Simulation summary

| Formula | Symmetry | Method | Theoretical smallest direct gap [eV] |
|---|---|---|---|
| cadmium strontium fluoride (CdSr3F8) | C2/m | PBE+D3 | 4.871 |